Formula & Case & Functional & Remark & Result \\
\hline
alpha-cristobalite SiO2 (101) surface carrying 4.9 × 10¹⁴ single silanols/cm² & band of the O-H stretch of OH bonded to Hf (the highest in wavenumber of 3 such; one mode per cell) at the reacting site before the step Hf-O-H* + TiCl4 → Hf-O-TiCl3* + HCl (earlier: HfCl4 binds at O-H and loses Cl as HCl, then H2O replaces the grafted group's Cl with OH, releasing HCl (three times)), 1.6 nm² cell & GGA-PBEsol & not checked against measurements; rough, from few k-points & infrared band strength per cell, summed over the two in-plane axes 78 km/mol \\
adsorbate-free Ru(0001) & band of the antisymmetric C-H stretch of CH3 bonded to C (2 modes per cell) at the reacting site before the step Et* → CH2=CH2* + H* (earlier: Et is adsorbed alone), 1.0 nm² cell & rev-vdW-DF2 & not checked against measurements & infrared band strength per cell for out-of-plane polarisation 3.7 km/mol \\
β-Si3N4(0001) surface terminated with 6.0 NH2 and 6.0 NH per nm² & band of the rock of NH2 bonded to Si (mixed with the antisymmetric Si-N stretch of NH bonded to two Si; 3 modes per cell) at the reacting site before the step N-H* + Hf(OMe)4 → N-Hf(OMe)3* + MeOH, 1.5 nm² cell & r2SCAN+rVV10 & not checked against measurements; less sure, as it couples to atoms that were held & infrared band strength per cell for out-of-plane polarisation 7.5 km/mol \\
Si(100)-(2×1)-H phase with all dimers doubly occupied as H–Si–Si–H & band of the B-H stretch of BH bonded to B and Si (one mode per cell) at the reacting site after the step Si-H* + B2H6 → Si-B2H5* + H2, 1.2 nm² cell & rev-vdW-DF2 & not checked against measurements; the product may have lower forms & infrared band strength per cell for out-of-plane polarisation 9.5 km/mol \\
amorphous InGaZnO4 surface with 6.9 OH groups per nm² & band of the C-C stretch of CH3 bonded to C (the lower in wavenumber of 2 such; 2 modes per cell) at the reacting site before the step O-SiH2(NEt2)* + H2O → O-SiH2(OH)* + HNEt2 (earlier: SiH2(NEt2)2 binds at O-H and loses NEt2 as HNEt2), 1.2 nm² cell & rev-vdW-DF2 & not checked against measurements; one small patch, and a learned potential made the glass & infrared band strength per cell for out-of-plane polarisation 19 km/mol \\
bare MgO(100) surface & band of the antisymmetric C-H stretch of CH3 bonded to Mg and Si (mixed with the antisymmetric C-H stretch of CH3 bonded to Si; 2 modes per cell) at the reacting site after the step SiMe3(NMe2) → SiMe3* + NMe2*, 1.4 nm² cell & rev-vdW-DF2 & not checked against measurements; the product may have lower forms & infrared band strength per cell for out-of-plane polarisation 5.5 km/mol \\
hydroxylated monoclinic HfO2(001) (bridging OH density 7.6 nm⁻²) & band of the skeletal bend at Hf bonded to six O (mixed with the skeletal bend at Mo bonded to Cl and five O; Mo-O stretch of O bonded to two Hf and Mo; one mode per cell) at the reacting site after the step O-H* + MoO2Cl2 → O-MoO2Cl* + HCl, 1.1 nm² cell & r2SCAN+rVV10 & not checked against measurements; the product may have lower forms; less sure, as it couples to atoms that were held & infrared band strength per cell for out-of-plane polarisation 26 km/mol \\
adsorbate-free Mo(110) & band of the C-H stretch of CH3 bonded to N (the lower in wavenumber of 2 such; one mode per cell) at the reacting site after the step SiMe3(NMe2) → SiMe3* + NMe2*, 1.1 nm² cell & rev-vdW-DF2 & not checked against measurements; the product may have lower forms & infrared band strength per cell for out-of-plane polarisation 1.8 km/mol \\
adsorbate-free W(110) & band of the rock of CH2 bonded to C and Ru (mixed with the rock of CH3 bonded to C; twist of CH2 bonded to C and Ru; the lower in wavenumber of 2 such; one mode per cell) at the reacting site after the step Ru(dmbd)(CO)3 → Ru(dmbd)(CO)2* + CO* (dmbd = 2,3-dimethylbutadiene), 1.1 nm² cell & r2SCAN+rVV10 & not checked against measurements; the product may have lower forms & infrared band strength per cell for out-of-plane polarisation 0.4 km/mol \\
bare GaN(10-10) surface & band of the umbrella of CH3 bonded to N (mixed with the antisymmetric deformation of CH3 bonded to N; 7 modes per cell) at the reacting site after the step Hf(NMe2)4 → Hf(NMe2)3* + NMe2*, 1.0 nm² cell & rev-vdW-DF2 & not checked against measurements; the product may have lower forms & infrared band strength per cell for out-of-plane polarisation 1.0 km/mol \\
adsorbate-free Al(111) & band of the antisymmetric Si-C stretch of CH3 bonded to Si (mixed with the rock of CH3 bonded to Si; 2 modes per cell) at the reacting site before the step SiMe3* → SiMe2* + Me* (earlier: SiMe3(NMe2) dissociates at its bond to NMe2), 1.1 nm² cell & r2SCAN+rVV10 & not checked against measurements & infrared band strength per cell for out-of-plane polarisation 1.3 km/mol \\
Si0.5Ge0.5(100)-(2×1), with one H on each dimer atom & band of the antisymmetric C-H stretch of CH3 bonded to N (mixed with the antisymmetric C-H stretch of CH3 bonded to C; the higher in wavenumber of 2 such; one mode per cell) at the reacting site after the step Si-H* + Hf(NEtMe)4 → Si-Hf(NEtMe)3* + HNEtMe, 1.2 nm² cell & rev-vdW-DF2 & not checked against measurements; one random arrangement of the alloy; the product may have lower forms & infrared band strength per cell for out-of-plane polarisation 0.0 km/mol \\